| Compound | Case | Method | Remark | log10 of the forward rate constant in s⁻¹ at 200 °C | log10 of the forward rate constant in s⁻¹ at 300 °C | log10 of the forward rate constant in s⁻¹ at 400 °C |
|---|---|---|---|---|---|---|
| transfer of an H atom from adsorbed Mo((CH3)3CN)2(N(CH3)2)2 to the Mo(321) surface, giving Mo(CH3C(CH2)(CH3)N)((CH3)3CN)(N(CH3)2)2* + H*, with 7.8 O atoms per nm² already adsorbed | 1.67 nm² cell | harmonic transition-state theory on r2SCAN+rVV10//rev-vdW-DF2 | the same calculation in rev-vdW-DF2 missed its lab check on clean surfaces' barriers; the layer rearranges into a higher form than its reference, and a lower one may exist; it may split as it lands; may be too fast, as any rise to the separated fragments isn't counted | 5.6 | 6.9 | 7.8 |